Computed values

Q: What does PBEsol on r2SCAN geometries give for the model's 22 N atoms bonded to five Ti in the electrode in a stack of TiN(001)/amorphous Al2O3/TiN(001) with an excess of 5.2 O atoms nm⁻² (remark: atoms' shifts narrowly missed their lab check; one small model of the interface; the stack has a lower, rebuilt form)?
A: The mean N 1s XPS binding-energy shift (initial-state approximation, referenced to the mean line position inside the electrode) is -0.77 eV, the lowest N 1s binding energy shift in the initial-state approximation, relative to the average binding energy in the electrode interior is -0.96 eV and the highest initial-state N 1s chemical shift referenced to the mean peak position inside the electrode is -0.61 eV.

Q: What does PBEsol on r2SCAN geometries give for the model's 10 N atoms bonded to five Ta and one Al in the electrode in a stack of amorphous Al2O3 between TaN(001) electrodes (remark: atoms' shifts narrowly missed their lab check; one small model of the interface; the stack has a lower, rebuilt form)?
A: The mean N 1s XPS binding-energy shift (initial-state approximation, referenced to the mean line position inside the electrode) is -0.24 eV, the lowest N 1s binding energy shift in the initial-state approximation, relative to the average binding energy in the electrode interior is -0.57 eV and the highest initial-state N 1s chemical shift referenced to the mean peak position inside the electrode is 0.07 eV.

Q: What does PBEsol on HSE06 geometries give for the model's 14 N atoms bonded to three Ga and one Si in the GaN in a stack of SiO2/GaN(1-100) (remark: atoms' shifts narrowly missed their lab check; one small model of the interface)?
A: The avg. initial-state N 1s CLS vs. mean BE in the GaN interior is 0.03 eV, the minimum N 1s binding-energy shift in the initial-state approximation, referenced to the mean line inside the GaN is -0.47 eV and the top of the range of initial-state N 1s core-level shifts referenced to the average line inside the GaN is 0.66 eV.

Task: estimate the PBEsol on r2SCAN geometries result for the model's 7 N atoms bonded to five Ta and one Hf in the electrode in a stack of m-phase HfO2(001) contacted on both sides by TaN(001) (remark: atoms' shifts narrowly missed their lab check; one small model of the interface; the stack has a lower, rebuilt form).
Answer: mean N 1s XPS binding-energy shift (initial-state approximation, referenced to the mean line position inside the electrode) 0.07 eV, lowest N 1s binding energy shift in the initial-state approximation, relative to the average binding energy in the electrode interior -0.30 eV and highest initial-state N 1s chemical shift referenced to the mean peak position inside the electrode 0.35 eV

Task: estimate the PBEsol on HSE06 geometries result for the model's 16 N atoms bonded to four Ga in the Al0.25Ga0.75N in a stack of Al2O3/Al0.25Ga0.75N(0001) (remark: atoms' shifts narrowly missed their lab check; one small model of the interface; the glass has partly ordered).
Answer: avg. initial-state N 1s CLS vs. mean BE in the Al0.25Ga0.75N interior 0.18 eV, minimum N 1s binding-energy shift in the initial-state approximation, referenced to the mean line inside the Al0.25Ga0.75N 0.10 eV and top of the range of initial-state N 1s core-level shifts referenced to the average line inside the Al0.25Ga0.75N 0.32 eV